Calculated properties

rev-vdW-DF2 gives the dissociation of adsorbed CH$_3$CH(CH$_3$)OH into adsorbed CH$_3$CH(CH$_3$)O and H on CH$_2$CHCH$_2$-precovered Rh(111) (3.0 CH$_2$CHCH$_2$ per nm²) (lateral cell area: 1.01 nm²) (remark: this method missed its lab check on clean surfaces' barriers) a transition-state energy relative to the adsorbed reactant of 0.70 eV.

HSE06 hybrid DFT gives a defect pair of Mg replacing Ga and Ca replacing Ga in GaN (charge -1, spin 1/2, about Cs symmetry, nucleus: Ca with 4 N at 2.21 to 2.26 Å, part of the defect, 2.23 Å from the atom with the most spin) (remark: the isotropic part lacks core polarization) a smallest-magnitude principal value of the ⁴³Ca hyperfine tensor of -15.2 MHz, an intermediate-magnitude principal value of the ⁴³Ca hyperfine tensor of -15.3 MHz and a ⁴³Ca hyperfine tensor eigenvalue of largest absolute value of -37.4 MHz.

RPBE on r2SCAN geometries gives dissolved Sb in CuAl2 (I4/mcm) (rich limits set by the pure elements or spontaneous vacancies, ignoring other compounds) (remark: the same calculation in r2SCAN missed its lab check; this route is in doubt) an equilibrium activation energy Q for diffusion via Al vacancies in the Cu-rich limit, measured from its lowest-energy site of 1.50 eV and an activation energy for Al-vacancy-mediated diffusion at equilibrium under Al-rich conditions, referenced to the most stable site of 1.72 eV.

r2SCAN meta-GGA predicts that an In atom (neighbours O at 2.10, 2.16, 2.21, 2.33 and 2.41 Å; H at 1.93 Å; nearest metal Zn at 2.85 Å; 1.93 Å from the defect) at an O vacancy holding one H (charge 0; as H on metal; the missing O was bonded to 2 In and 1 Zn; nearest metals In at 1.9 Å, Zn at 2.0 Å, In at 2.5 Å, Ga at 3.3 Å and In at 3.5 Å) in amorphous multicomponent oxide with In, Ga and Zn cations in a mole ratio of 3:1:1 (remark: not checked against measurements; a learned potential made the glass; it may ionize in a larger cell; this method's Ga and In couplings were 30 to 70% too small in two measured radicals; the isotropic part lacks core polarization; this form is never the stable one in HSE06) has an isotropic part of the ¹¹⁵In hyperfine tensor of 206 MHz, a smallest-magnitude eigenvalue of the In-115 hyperfine matrix of 194 MHz, a principal value of A(¹¹⁵In) with the second-largest magnitude of 196 MHz and a largest-magnitude eigenvalue of the In-115 hyperfine matrix of 226 MHz.

transition-state theory with Eckart tunneling on PW6B95-D3(BJ)//ωB97X-D3(BJ) gives the formation of Al(CH$_2$)(CH$_3$)$_2$ and OH from Al(CH$_3$)$_3$ and a free O atom via gas-phase abstraction (remark: in ωB97M-V at 300 °C it's limited by collisions, so only an upper bound; overstated, as the saddle lies below the reactants; the pair may be trapped as a complex) a log₁₀ of the rate coefficient in cm³ molecule⁻¹ s⁻¹ at 100 °C in the high-pressure limit of -9.2, a log₁₀ of the rate coefficient in cm³ molecule⁻¹ s⁻¹ at 200 °C in the high-pressure limit of -9.2, a log₁₀ of the rate coefficient in cm³ molecule⁻¹ s⁻¹ at 300 °C in the high-pressure limit of -9.1 and a log₁₀ of the rate coefficient in cm³ molecule⁻¹ s⁻¹ at 400 °C in the high-pressure limit of -9.1.

r2SCAN ΔSCF on HSE06 geometries predicts that a Si atom (bonded to 4 N at 1.69 to 2.03 Å; 2.9 Å from the defect's centre; 5.2 Å into the amorphous Si3N4 from the other interface) at an N vacancy (charge +1; 5.8 Å into the amorphous Si3N4 from the interface) in a stack of SiO2 on Si3N4 (remark: atoms' shifts narrowly missed their lab check; one small model of the interface; atoms move off their sites; a lower structure may be missing; the frozen core made Si's shifts 12% too large in test molecules) has a Si 2p chemical shift relative to the same atom in the absence of the defect of 0.58 eV.

HSE06 on r2SCAN geometries gives an In atom (bonded to 6 O; 3.65 Å from the defect) at an O vacancy (charge 0; the missing O was bonded to 3 In and 1 Ga; nearest metals Ga at 1.6 Å, In at 2.0 Å, In at 2.3 Å, In at 2.7 Å and Ga at 3.4 Å) in amorphous ternary oxide containing indium and gallium in a mole ratio of 3 to 1 (remark: such values missed their lab check, which had only other elements; a learned potential made the glass; it may ionize in a larger cell) a C_Q (e²qQ/h) of ¹¹⁵In of -188 MHz.

DD-PBE0 on HSE06 geometries gives Fe replacing Si in 3C-SiC (F$\bar{4}$3m) (3C polytype, charge -1, spin 5/2, about Td symmetry, nucleus: Fe with 4 C at 2.00 to 2.01 Å, part of the defect and with the most spin) (remark: transition-metal guests' couplings missed their lab check; the orbital term is left out, and may be large) a ⁵⁷Fe isotropic HFC constant of -9.61 MHz and an iron-57 axial hyperfine constant (A∥ − A$_{iso}$)/2 of 0.00 MHz.

RPBE//rev-vdW-DF2 gives the reaction CH2* + O* → CH* + OH* on Ir(100) (remark: a lower minimum lies just before the saddle) an activation energy E$_a$ (reference: reactants adsorbed separately) of 0.61 eV.

r2SCAN molecular dynamics predicts that the recoil ejection of HfF from the surface of fluorinated (001) surface of monoclinic HfO$_2$, 7.6 bridging F per nm², with 5.7 O per nm² subsequently replaced by 2 F each (7.658 eV kick of the HfF group as a whole away from the surface along its normal, attached through 2 Hf-O and 5 Hf-F bonds, Hf 1.61 Å below the topmost atom, 1.06 nm² cell at 0 K, one trajectory, fragment = kicked atoms with any co-departing ligands, minus dropped ones) (remark: may be off, as the trajectory didn't conserve energy well) has a rise of the leaving fragment at t = 20.04 fs of 0.53 Å, a rise of the leaving fragment at t = 41.04 fs of 1.02 Å, a rise of the leaving fragment at t = 65.04 fs of 1.50 Å, a rise of the leaving fragment at t = 98.04 fs of 2.04 Å, a rise of the leaving fragment at t = 137.04 fs of 2.51 Å and a rise of the leaving fragment at t = 188.04 fs of 3.02 Å.

a mean-field microkinetic model on optB88-vdW//rev-vdW-DF2 (worse than guessing on published processes) gives thermally driven ALD of molybdenum on Mo(111) with [MoCp(η3-C3H5)(CO)2] in the first half-cycle and O$_3$ in the second (doses: 10 Pa for 2 s then 100 Pa for 10 s, with 5 s purges) (remark: this model missed its lab check; the growth of metal is probably false, as such processes give oxides; the precursor already loosens a ligand as it lands; the model has no sink for the precursor's carbon, so any that stays limits growth; saturation is unsure, as dense layers rebuild the surface; self-limited growth, with solid MoO2 favoured) a net number of Mo atoms deposited per unit area per cycle at 300 °C of 3.5 atoms/nm².

harmonic transition-state theory on RPBE//rev-vdW-DF2 predicts that the conversion of adsorbed CH$_3$CH$_2$I to adsorbed CH$_2$CH$_2$I plus adsorbed hydrogen on Ru(0001) covered beforehand by 1.3 hfac per nm² (1.59 nm² cell, hfac: hexafluoroacetylacetonate) (remark: any barrier to entering the layer is left out; may be too fast, as any rise to the separated fragments isn't counted; a reactant or product has no intact minimum; further bonds break past the saddle) has a decadic logarithm of the reactive sticking coefficient at 300 °C in the absence of blocking by the layer of -0.3.

r2SCAN meta-GGA gives H trapped at a vacancy of Si in MoSi2 (I4/mmm) (H next to 1 Mo and 4 Si) a shortest H-Mo interatomic distance of 1.76 Å, a shortest H-Si interatomic distance of 2.26 Å and an off-centre distance of hydrogen from the closest ideal silicon site (vacated) of 0.89 Å.

PW6B95-D3(BJ)//ωB97X-D3(BJ) gives the gas-phase insertion GeCl4 + GeH2 → GeH2ClGeCl3 (remark: the same calculation in ωB97M-V missed its lab check on activation energies) a ΔH‡(298 K) relative to separated reactants on the singlet surface of -14.7 kJ mol⁻¹.

HISS gives an O vacancy with added H near the interface of amorphous La2O3 on amorphous SiO2 (2.4 Å into the amorphous La2O3 from interface 1) (remark: one site in one model; a lower structure may be missing; the passivant doesn't stay bonded at the defect; an unsure charge correction; its depth differs with its charge; not checked against measurements) an energy gain on capture of a free H atom (positive if bound), Fermi level at the a-La$_2$O$_3$ valence band maximum of 6.44 eV and a H binding energy with E$_F$ at midgap of a-La$_2$O$_3$ (free-atom reference, positive = bound) of 3.77 eV.

harmonic transition-state theory on optB88-vdW//rev-vdW-DF2 gives the reaction Ru(chd)(CO)3* → Ru(cyclo[CH2CHCHCHCHCH])(CO)3* + H* on Al-terminated RuAl(100) precovered with 1.2 chd per nm² (1.61 nm² cell, chd: 1,3-cyclohexadiene) (remark: the same calculation in rev-vdW-DF2 missed its lab check on clean surfaces' barriers; any barrier to entering the layer is left out; may be too fast, as any rise to the separated fragments isn't counted) a decadic logarithm of the reactive sticking coefficient at 300 °C in the absence of blocking by the layer of -1.0.

LAK ΔSCF on r2SCAN geometries gives an O atom (of a hydroxyl; neighbours In at 2.18 Å (which has 4 O), In at 2.23 Å (6 O), In at 2.32 Å (7 O); H at 0.980 Å; 0.98 Å from the defect) at interstitial H (charge -1; as a hydroxyl; nearest metals In at 2.6 Å, In at 2.8 Å, In at 2.8 Å, In at 2.8 Å and Ga at 2.8 Å) in amorphous ternary oxide containing indium and gallium in a mole ratio of 2 to 1 (remark: a learned potential made the glass; metals trap two of the electrons, and in HSE06 such forms are almost never as stable as charge +1; includes a lasting rearrangement of the glass; without the cell's charged background, about 0.2 eV higher per unit of positive charge) an O 1s XPS binding energy shift vs. the mean over O atoms in the defect-free film of 0.72 eV.

rev-vdW-DF2 predicts that the band of the antisymmetric C-H stretch of CH3 bonded to Ga (2 modes per cell) at the reacting site before the step AlMe2* → AlMe* + Me* (earlier: AlMe3 monomer dissociates at its bond to Me) on bare surface of amorphous InGaZnO$_4$ (A$_{cell}$ = 1.2 nm²) (remark: such values missed their lab check in r2SCAN+rVV10; one small patch, and a learned potential made the glass) has an intensity-weighted band center in the harmonic approximation of 3042 cm-1.

HSE06 on r2SCAN geometries predicts that an In atom (bonded to 6 O; 3.43 Å from the defect) at interstitial H (charge +1; as a hydroxyl; nearest metals Ga at 2.5 Å, In at 2.6 Å, In at 2.9 Å, Ga at 3.1 Å and Ga at 3.2 Å) in amorphous ternary oxide containing indium and gallium in a mole ratio of 1 to 1 (remark: such values missed their lab check, which had only other elements; a learned potential made the glass) has a C_Q (e²qQ/h) of ¹¹⁵In of 216 MHz.

r2SCAN on r2SCAN+rVV10 geometries gives a surface As atom (bonded to 2 Ga, and to O of the adsorbate; 1.2 Å above the adsorbate-free surface's top heavy atom) beside intact adsorbed O2 on clean GaAs(110) surface (at a coverage of 0.74/nm²) (remark: a bond of the surface opens) a Bader atomic charge q(As) in the electronic ground state of 0.19 e and an atoms-in-molecules (AIM) charge on As with the core vacancy present and its charge counted of 0.17 e.

LAK on r2SCAN geometries gives an O atom (bonded to 1 In and 2 Ga; 3.30 Å from the defect) at interstitial H (charge +1; as a hydroxyl; nearest metals Ga at 2.4 Å, In at 2.6 Å, Ga at 2.7 Å, Ga at 2.9 Å and Ga at 3.0 Å) in amorphous ternary oxide containing indium and gallium in a mole ratio of 1 to 5 (remark: such values missed their lab check; a learned potential made the glass) an electric quadrupole coupling constant C_Q of the O-17 nucleus of 6.05 MHz.

HISS gives vacant Ga site near the interface of pseudomorphic Al$_{0.5}$Ga$_{0.5}$N on GaN(0001) (interface 1: Ga-polar GaN(0001) against Al$_{0.5}$Ga$_{0.5}$N, site 3.6 Å into GaN with 4 N neighbours) (remark: one site in one model; a broken-symmetry spin state; the same calculation in HSE06 missed its lab check) a U_eff = E(q+1) + E(q−1) − 2E(q) at q = 0 of 0.55 eV.

HSE06 hybrid DFT predicts that a defect pair of Sn replacing In and a P antisite on the In site in InP (minimum-energy configuration at every charge state) has a min eig(P$_{ij}$), elastic dipole tensor, q = +1, E$_F$ − E$_{VBM}$ = 0 (positive for expansion) of -7.8 eV, an elastic dipole tensor, middle principal component, q = +1, E$_F$ at VBM, positive if the defect expands the lattice of -7.6 eV and a most positive principal value of the elastic dipole tensor for charge state +1, Fermi level pinned at the VBM (positive for an expansive defect) of 2.3 eV.

r2SCAN meta-GGA gives an interstitial W atom in amorphous hydrogenated silicon carbonitride, a-SiCN:H, containing 39 at.% H (charge q = +3, E$_F$ − E$_{VBM}$ = E$_g$/2, mean of the per-cell minimum-energy sites) (remark: not checked against measurements; the glass is a bond-switching model; the glass settled further in some cells) an E$_{sol}$ vs. bulk W of 8.66 eV and an E$_{sol}$ (ref. free W atom) of 0.73 eV.